Calculated properties

crystal & system & theory & remark & shortest B-Ir distance [Å] & Bader charge of the B solute [e] & expansion normal to the boundary, relative to the clean one [Å] \\
\hline
B in fcc Ir (at the Σ3 (111)[1-10] coherent twin STGB) & interstitial, 3.12 solute atoms per nm² & r2SCAN & the solute's site lies off the boundary plane & 2.05 & 0.40 & 0.16 \\